{"formula": "monoclinic Zr₂WTiSi₄", "sg": "Pm", "xc": "SCAN", "DOS within ~0.2 eV of E_F [states/eV per atom]": 0.470}
{"formula": "NiAs-type MgSe", "sg": "P6₃/mmc", "measured": "MgSe (zincblende, F-43m): band gap 4.0 eV", "xc": "HSE06", "calculated minimum vertical band gap [eV]": 3.373}
{"formula": "tetragonal Ag₂AlBS₄", "sg": "I-4", "xc": "PBEsol", "atomic volume [Å3/atom]": 18.1}
{"formula": "orthorhombic InGa₂P₂Sb", "sg": "Imm2", "xc": "PET-OMAD-S (machine-learned potential)", "elastic-constant Debye temperature T_D [K]": 276.9}